Calculated properties

At the DFT (LDA) level, vacancy-compensated Gd-doped Pca2₁ ZrO2, Gd on 6.25% of cation sites and vacancies on 1.56% of O sites (biaxially strained (-1%) (111) film, one Zr30Gd2O63 special quasi-random supercell, monodomain state, direction 1 the long axis and direction 3 the polar axis, with P measured from fluorite) (remark: not checked against measurements; the polar phase is strongly distorted) shows a piezoelectric tensor element e31 of 5.59 C/m², a piezoelectric tensor element e32 of -1.04 C/m², a piezoelectric tensor element e15 of 0.32 C/m² and a piezoelectric tensor element e24 of 1.61 C/m².
According to DFT-r2SCAN, vacancy-compensated Sc-doped Pca2₁ Hf0.5Zr0.5O2, Sc on 12.5% of cation sites and vacancies on 3.12% of O sites (biaxially strained (+2%) (111) film, one Hf14Zr14Sc4O62 special quasi-random supercell, monodomain state, direction 1 the long axis and direction 3 the polar axis, with P measured from fluorite) (remark: not checked against measurements; the polar phase is strongly distorted) has a piezoelectric tensor element e31 of -1.98 C/m², a piezoelectric tensor element e32 of -2.20 C/m², a piezoelectric tensor element e15 of -0.22 C/m² and a piezoelectric tensor element e24 of 0.46 C/m².
At the DFT (LDA) level, w-ZnS:Ca with Ca at 16.7% of cation sites (no applied stress, one SQS realization with cell contents Zn40Ca8S48, uniformly poled (one domain)) (remark: not checked against measurements) shows a piezoelectric tensor element e31 of -0.32 C/m², a piezoelectric tensor element e15 of -0.18 C/m² and an effective e31 of a clamped film of -0.85 C/m².
According to DFT (LDA), silicon-doped wurtzite Al0.75Sc0.25N (6.25% of the cation sites) with 2.08% compensating cation vacancies ((0001) film, biaxial strain ε = +3%, one Al32Sc12Si3N48 quasirandom cell, no domain walls) (remark: not checked against measurements) has a piezoelectric tensor element e31 of -0.55 C/m², a piezoelectric tensor element e15 of -0.11 C/m² and an effective e31 of a clamped film of -4.71 C/m².